{"formula": "Mg2AlAsN4", "sg": "Pmn21", "case": "(230) surface", "xc": "r²SCAN", "surface energy [J/m2]": 1.64}
{"formula": "orthorhombic VTi3C4", "sg": "Cmmm", "case": "(2 0 1)-oriented surface", "xc": "r²SCAN", "surface energy [J/m2]": 1.56}
{"formula": "CaMn3Al9", "sg": "C2/m", "case": "(110) surface", "xc": "r²SCAN", "surface energy [J/m2]": 1.30}
{"formula": "MgCd2O3", "sg": "Cmc21", "case": "(010) surface", "xc": "r²SCAN", "surface energy [J/m2]": 1.09}